Computed values

formula, system, functional, remark, result
"freestanding HfO2 membrane with (011) faces and 8 cation layers, derived from the polar oIII polymorph (Pca2_1)", "polar axis ∥ c, H2O adsorbed on both sides (3 per side per 37 Å² cell), the positive side losing 1 H⁺ per cell to the negative side", r2SCAN+rVV10, not checked against measurements, "cation interlayer distance d_7,8, counted from the positive polar face 1.701 Å"
"substrate-free Hf0.5Zr0.5O2 film 8 cation layers thick, cut parallel to the (-111) plane of the monoclinic P21/c crystal", "alternating Hf/Zr layers, coverage of 4 H2O per 44 Å² surface cell on each side", r2SCAN+rVV10, not checked against measurements; some molecules are loosely bound and turn easily; sensitive to the arrangement of H, "out-of-plane distance between metal-ion layers 7 and 8, numbered from the termination with the higher vacuum level 3.140 Å"
"freestanding ZrO2 membrane with (011) faces and 16 cation layers, derived from the polar oIII polymorph (Pca2_1)", "polar axis: c, adsorbates: none, face labels: as-cut polarization", r2SCAN+rVV10, "not checked against measurements; the film left that phase as it relaxed, and what it became depends on the search", "cation interlayer distance d_7,8, counted from the positive polar face 1.419 Å; cation interlayer distance d_8,9, counted from the positive polar face 2.247 Å; cation interlayer distance d_9,10, counted from the positive polar face 1.417 Å; cation interlayer distance d_10,11, counted from the positive polar face 2.275 Å; cation interlayer distance d_11,12, counted from the positive polar face 1.385 Å; cation interlayer distance d_12,13, counted from the positive polar face 2.340 Å"